Computed values

GaBSb2 (P3m1), on the lattice of InBSb2 / PBEsol / theoretical electronic band gap: 0.00 eV
monoclinic SiGe2N4 (P2_1/m, #11), +1.5% shear strain between [001] and [010] / HSE06@PBE / theoretical electronic band gap: 4.11 eV